{"formula": "Zr2Co2FeNi", "sg": "C2/m", "xc": "DFT-HSE06", "remark": "doubtful; without LO-TO splitting", "highest phonon wavenumber at q = 0 (without LO–TO splitting) [cm^-1]": 322}
{"formula": "tetragonal francium tin chloride Fr2SnCl4", "sg": "No. 139", "xc": "DFT-PBEsol", "stiffness matrix element C13 [GPa]": 9.98, "stiffness matrix element C33 [GPa]": 35.83, "stiffness matrix element C44 [GPa]": 4.10, "Poisson's ratio (Voigt–Reuss–Hill average)": 0.335, "longitudinal sound velocity v_l (polycrystalline) [km/s]": 2.534, "polycrystalline transverse sound velocity [km/s]": 1.263}
{"formula": "rhombohedral intermetallic SrCaPt3Cu", "sg": "No. 160", "xc": "vdW-DF3-opt2", "electronic density of states near the Fermi level (within about 0.4 eV) [states/eV per atom]": 0.470, "mixing enthalpy with respect to R-3m Ca2Pt3Cu and R-3m Sr2Pt3Cu [meV/atom]": 8.873}
{"formula": "MgBeGe2P4", "sg": "I-4", "case": "+1% biaxial strain in the (110) plane", "xc": "PET-OMAD-S (machine-learned potential)", "remark": "without LO-TO splitting", "highest phonon wavenumber at q = 0 (without LO–TO splitting) [cm^-1]": 528}